HSE06 ΔSCF on r2SCAN+rVV10 geometries run on fluorinated monoclinic HfO2(-111) surface (18.3 F/nm²), surface Hf atom (bonded to 4 F and 4 O; 2.2 Å below the adsorbate-free surface's top heavy atom) beside intact adsorbed CF3COOH, surface coverage 0.76 nm⁻² (remark: its lab check passed, but had no case like this; the surface is metastable, as it has a lower form; a bond of the surface opens; less sure for a transition metal in a compound) finished: hafnium 4f7/2 core-electron binding energy shift (ΔCEBE) from the same level in the substrate = 0.99 eV